First-principles data

At the DFT-PBEsol level, monoclinic Co3FeV2 (C2) (+4.5% biaxial strain parallel to (001)) shows a mean atomic volume of 12 A^3/atom.
At the SCAN level, AlB2-type TaB2 (P6/mmm) shows a near-Fermi-level density of states (DOS, window half-width ≈ 0.2 eV) of 0.317 states/eV per atom and an average vF of 9.306 10⁵ m/s.
At the PET-OMat-S (machine-learned potential) level, rhombohedral Ti8SiC3 (R-3m) shows a mean atomic volume of 15 A^3/atom.
According to DFT-PBEsol, orthorhombic VMoSi (Pnma) has a near-Fermi-level density of states (DOS, window half-width ≈ 0.4 eV) of 0.652 states/eV per atom, a Hill-averaged shear modulus GH of 104.0 GPa, a Hill Young's modulus EH of 271.4 GPa, a Poisson's ratio (Voigt–Reuss–Hill average) of 0.304, a longitudinal wave speed cL in a polycrystal of 7.182 km s⁻¹ and a S-wave velocity of the polycrystalline material of 3.810 km s⁻¹.
At the DFT-PBEsol level, MgTi4N5 (Immm) shows a K0 of 269 GPa.
At the PET-MAD-S 1.6 (machine-learned potential) level, tetragonal MoW3O12 (I4mm) (ε_biax = +2% in the (110) plane, all other strains zero) shows a strain energy of 8.879 meV/atom and an average in-plane normal stress (+ tensile, − compressive) of 4.867 GPa.
At the optB88-vdW level, rhombohedral Sn2Te3 (R-3m) shows a near-Fermi-level density of states (DOS, window half-width ≈ 0.2 eV) of 0.499 states/eV per atom.
According to DFT-HSE06, tetragonal PtU2C2 (I4/mmm) has a calculated bandgap of 0.0 eV. Measurements on it find a band gap of 0 eV (tetragonal, a metal, no gap).